{"formula": "interstitial H at the Σ3 (112)[1-10] symmetric tilt grain boundary in fluorite CoSi2", "case": "areal solute density 0.96 atoms/nm²", "xc": "PBEsol", "remark": "not checked against measurements", "segregation energy at the most favourable site relative to the corresponding bulk CoSi2 site, negative if bound [eV]": -0.44}